Computed values

Within DFT (r2SCAN), a (110) slab of SrCa2SnTe4 (strontium calcium tin telluride) (Cm) is found to have a specific surface energy of 0.3 J/m2.

Ca3ScAlSiS8(20-1) surface (P2_1/c) was studied in DFT (r2SCAN), where its specific surface energy equals 0.5 J/m2.